{"compound": "COOH adsorbed on Si/Ti-terminated C54-TiSi2(131) (axes a < b < c)", "method": "rev-vdW-DF2", "remark": "this method missed its lab check", "formation energy (against H2O(g), CH4(g) and H2(g)) [eV]": 0.62}
{"compound": "tetragonal ordered Ga0.5Al0.5Sb", "space_group": "P-4m2", "system": "Zr-for-Ga substitution (ZrGa), an ordered alloy, in the growth that favours it most, with chemical potentials relative to the elements of -1.65 eV for Zr and -0.2 eV for Ga", "method": "r2SCAN+rVV10 with HSE06 band edges", "remark": "not checked against measurements", "formation energy with Fermi level at valence band top (charge +1) [eV]": 1.94, "formation energy with Fermi level at valence band top (charge 0) [eV]": 2.60, "formation energy with Fermi level at valence band top (charge -1) [eV]": 3.83, "formation energy with Fermi level at valence band top (charge -2) [eV]": 5.38, "formation energy with Fermi level in mid gap [eV]": 2.49}